First-principles data

We ran r2SCAN+rVV10 on HfCl4 adsorbed on a full inhibitor layer of 3-hexyne (bound by hexyne → C6H9* + ½ H2; 3.0 per nm²) on bare Pt(111) (1.67 nm² cell) (remark: not checked against measurements) and found that its adsorption energy of the intact molecule, negative when bound is -0.52 eV.
When SiH2I2 adsorbed on a full inhibitor layer of aniline (bound by aniline → C6H6N* + ½ H2; 2.0 per nm²) on bare tungsten(110) (1.48 nm² supercell) is calculated with optB88-vdW//r2SCAN+rVV10 (remark: not checked against measurements), the adsorption energy of the intact molecule, negative when bound is -2.83 eV.
We ran HSE06-D3(BJ)//r2SCAN+rVV10 on tricarbonyl(trimethylenemethane)ruthenium adsorbed on a full inhibitor layer of (dimethylamino)trimethylsilane (bound by SiMe3(NMe2) + H* → SiC3H9* + C2H7N; 3.4 per nm²) on a-InGaZnO4 slab with 6.9 surface OH per nm² (1.16 nm² supercell) (remark: not checked against measurements; one patch of a glass that a learned potential made; the slab has a lower form) and found that its adsorption energy of the intact molecule, negative when bound is -0.46 eV.
When tetrakis(dimethylamido)hafnium adsorbed on a full inhibitor layer of 3-hexyne (bound by hexyne → C6H9* + ½ H2; 3.2 per nm²) on bare ruthenium(0001) (1.57 nm² supercell) is calculated with rev-vdW-DF2//r2SCAN+rVV10 (remark: not checked against measurements), the adsorption energy of the intact molecule, negative when bound is -0.74 eV.
We ran optB88-vdW//r2SCAN+rVV10 on bis(acetylacetonato)dicarbonylruthenium adsorbed on a-SiO2 slab with 4.1 surface OH per nm² (1.45 nm² supercell) (remark: not checked against measurements; one patch of a glass that a learned potential made; the slab has a lower form) and found that its adsorption energy of the intact molecule, negative when bound is -1.55 eV.
We ran rev-vdW-DF2//r2SCAN+rVV10 on bis(tert-butylimido)bis(dimethylamido)molybdenum adsorbed on a full inhibitor layer of butylphosphonic acid (bound by BuPO3H2 → PC4H10O3* + ½ H2; 5.9 per nm²), less one molecule per cell, on bare molybdenum(110) (1.54 nm² supercell) (remark: not checked against measurements; the reference layer relaxed to a lower form) and found that its adsorption energy of the intact molecule, negative when bound is -0.56 eV.
We ran optB88-vdW//r2SCAN+rVV10 on acetic acid adsorbed on amorphous MoO3 with 4.1 OH per nm² (a model of molybdenum's native oxide) (1.46 nm² cell) (remark: not checked against measurements; one patch of a glass that a learned potential made) and found that its adsorption energy of the intact molecule, negative when bound is -1.15 eV.
When tricarbonyl(2,3-dimethylbutadiene)ruthenium adsorbed on Cl-passivated Si(100)-2×1 with each dimer atom bonded to one Cl (1.18 nm² supercell) is calculated with rev-vdW-DF2//r2SCAN+rVV10 (remark: not checked against measurements), the adsorption energy of the intact molecule, negative when bound is -0.47 eV.
We ran r2SCAN+rVV10 on HfCl4 adsorbed on a full inhibitor layer of butylphosphonic acid (bound by BuPO3H2 + OH* → PC4H10O3* + H2O; 5.4 per nm²) on a-Al2O3 slab with 7.2 surface OH per nm² (1.11 nm² supercell) (remark: not checked against measurements; one patch of a glass that a learned potential made; the reference layer relaxed to a lower form; the slab has a lower form) and found that its adsorption energy of the intact molecule, negative when bound is -0.41 eV.
When butanethiol adsorbed on amorphous Si3N4 with 4.3 NH2 and 4.3 NH per nm² (1.16 nm² cell) is calculated with optB88-vdW//r2SCAN+rVV10 (remark: not checked against measurements; one patch of a glass that a learned potential made; the slab has a lower form), the adsorption energy of the intact molecule, negative when bound is -0.87 eV.
When (cyclopentadienyl)tris(dimethylamido)hafnium adsorbed on a full inhibitor layer of hexafluoroacetylacetone (enol) (bound by Hhfac + OH* → C5HO2F6* + H2O; 2.5 per nm²), less one molecule per cell, on a-HfO2 slab with 6.7 surface OH per nm² (1.19 nm² supercell) is calculated with r2SCAN+rVV10 (remark: not checked against measurements; one patch of a glass that a learned potential made; the reference layer relaxed to a lower form), the adsorption energy of the intact molecule, negative when bound is -1.02 eV.
We ran HSE06-D3(BJ)//r2SCAN+rVV10 on HfCl4 adsorbed on a full inhibitor layer of pyridine (bound by pyridine + H* → C5H6N*; 1.4 per nm²) on a-TiO2 slab with 4.1 surface OH per nm² (1.46 nm² supercell) (remark: not checked against measurements; includes a rearrangement of the surface; one patch of a glass that a learned potential made; the reference layer relaxed to a lower form) and found that its adsorption energy of the intact molecule, negative when bound is -1.74 eV.
We ran rev-vdW-DF2//r2SCAN+rVV10 on RuO4 adsorbed on a full inhibitor layer of pyridine (bound by pyridine → C5H4N* + ½ H2; 4.7 per nm²), less one molecule per cell, on bare copper(111) (1.48 nm² supercell) (remark: not checked against measurements) and found that its adsorption energy of the intact molecule, negative when bound is -2.67 eV.
When Si2H6 adsorbed on amorphous Si2N2O with 1.7 NH2, 3.4 OH and 3.4 NH per nm² (1.18 nm² cell) is calculated with rev-vdW-DF2//r2SCAN+rVV10 (remark: not checked against measurements; one patch of a glass that a learned potential made; the slab has a lower form), the adsorption energy of the intact molecule, negative when bound is -0.42 eV.
When MoCl5 adsorbed on a full inhibitor layer of (dimethylamino)trimethylsilane (bound by SiMe3(NMe2) → SiC3H9* + C2H6N*; 1.3 per nm²), less one molecule per cell, on bare TiSi2(001) in the C54 phase (1.57 nm² supercell) is calculated with optB88-vdW//r2SCAN+rVV10 (remark: not checked against measurements; the inhibitors move aside, over an unknown barrier; the slab has a lower form), the adsorption energy of the intact molecule, negative when bound is -7.24 eV.
We ran optB88-vdW//r2SCAN+rVV10 on H2O adsorbed on a full inhibitor layer of acetylacetone (enol) (bound by Hacac + OH* → C5H7O2* + H2O; 3.0 per nm²) on hydroxylated m-ZrO2(-111) surface (4.5 bridging OH/nm²) (1.33 nm² supercell) (remark: r2SCAN+rVV10 missed its lab check on layers' densities and losses) and found that its adsorption energy of the intact molecule, negative when bound is -0.78 eV.